Calculations on interphase-boundary diffusion of Re along coincidence-matched Mo(110)/β-Si$_{3}$N$_{4}$(0001) (15:2 coincidence cell, rotation angle 19.5°, Si$_{3}$N$_{4}$ strained by 3.6% and 1.5%) with RPBE (remark: the same calculation in r2SCAN missed its lab check; an idealized interface) yield an energy barrier for migration along [-111] of the pair formed by Re on a Mo site and a Mo vacancy of 2.84 eV, an energy barrier for migration along [1-12] of the pair formed by Re on a Mo site and a Mo vacancy of 2.84 eV, a Re interstitial(cy) migration barrier along [-111] of 4.54 eV and a Re interstitial(cy) migration barrier along [1-12] of 4.21 eV.